Simulation summary

Compound; Space group; System; Method; Remark; Result
Ba2SrSeO6; Fm-3m, no. 225; -; DD-r2SCANH with spin-orbit coupling; -; bandgap difference (lowest direct − fundamental, DD-r2SCANH) 0.00 eV
Tb4CBi2; I4/mmm, no. 139; -; r²SCAN; 4f moments left out; net magnetic moment μ 0.00 μ_B/atom
Ga4AlSb5; R3m, no. 160; -; G0W0@r2SCAN (with r2SCAN's spin-orbit coupling added); -; "computed lowest direct energy gap at the G0W0 level including spin–orbit interaction 0.70 eV; computed energy difference between the lowest direct and fundamental quasiparticle gaps (G₀W₀ including spin–orbit coupling) 0.00 eV"
Hf3ZrN; Cm, no. 8; dilute-limit Nb incorporation; r²SCAN; -; "solution energy of Nb 0.45 eV; enthalpy of solution of Nb at saturation 0.45 eV; V(cell with one Nb solute) − V(pristine cell) -4.5 Å³"